Calculated properties

triclinic C7H9NO2S (space group P1) by TASK (remark: doubtful) -> hole effective mass (harmonic mean over directions) 4.872 m_0
cubic Rh3Ti (space group Pm-3m), (110)-plane biaxial strain: +3.6% by MACE-MPA-0 (machine-learned potential) -> strain energy per atom 46.12 meV atom⁻¹, mean in-plane stress σ_∥ (positive = tensile) 13.31 GPa
tetragonal AuPdSc (space group P4/mmm) by DFT (r2SCAN) -> computed E_g 0.00 eV
triclinic AuBa4Cu2 (space group P-1), C2/m-type ordering by hybrid DFT (HSE06) -> average DOS within approximately ±0.4 eV of the Fermi level 0.650 states/eV per atom
orthorhombic Bi2CaO8Sn (space group Imm2) by DFT (r2SCAN) -> mean atomic volume 13.8 Å³ per atom
trigonal Al3Cu2Ir (space group P-3m1) by DFT-PBEsol -> mean atomic volume 13.1 Å³ per atom
hexagonal N2PbSiTi4 (space group P-6m2), with the lattice vectors of Ti4SnSiN2 by BEEF-vdW -> average DOS within approximately ±0.2 eV of the Fermi level 0.668 states/eV per atom
rhombohedral CrNb2TaW4 (space group R-3m) by MACE-MPA-0 (machine-learned potential) -> stiffness matrix element C44 122.8 GPa, Hill-averaged Poisson ratio 0.338, longitudinal wave velocity of the polycrystalline aggregate 5.358 km s⁻¹, speed of sound (shear waves, polycrystal) 2.650 km s⁻¹, Debye characteristic temperature from elastic data 348.8 K
orthorhombic Hf2O8TaTi (space group C222) by PET-OMat-S (machine-learned potential) -> mean atomic volume 13.5 Å³ per atom
trigonal Ba2SrTe3 (space group P-3m1) by MS2 -> electron effective mass 0.37 m_0
cubic CdF6Nb (space group Fm-3m) by DFT (LDA) -> Voigt–Reuss–Hill shear modulus 24.15 GPa, polycrystalline Young's modulus (Hill) 66.96 GPa, stiffness matrix element C11 229.5 GPa, stiffness matrix element C12 32.88 GPa, stiffness matrix element C44 4.03 GPa, Hill-averaged Poisson ratio 0.387
orthorhombic ordered Sr2InZn3Sn1.5Ge2.5 (space group Fmm2) by r²SCAN+SOC (remark: doubtful) -> average DOS within approximately ±0.4 eV of the Fermi level 0.175 states/eV per atom